Simulation summary

Crystal, Symmetry, Theory, K0 [GPa]
PdNi4Ru, P4/mmm, PET-OMat-S (machine-learned potential), 204
Ru2WTa3, Imma, DFT (PBEsol), 273
Zr7TaC4N4, Pm, DFT (PBEsol), 256
HfWTeS3, Cm, rVV10, 38
Ti2CaN3, Immm, PET-MAD-S 1.6 (machine-learned potential), 160
YNbO4, I41/amd, SevenNet-0 (machine-learned potential), 121
Al4Co8Sc3Zr, Pm-3m, DFT (PBEsol), 160
Li2KAs, Pmmn, DFT (r2SCAN), 22
Ni6FeMn, P4/mmm, SevenNet-l3i5 (machine-learned potential), 180
Pd4PtFe5, P4/mmm, DFT (PBEsol), 203
Ni3Nb, P6_3/mmc, HSEsol, 250
Na4H4ClF7, Cm, PET-MAD-S 1.6+D3(BJ) (machine-learned potential), 32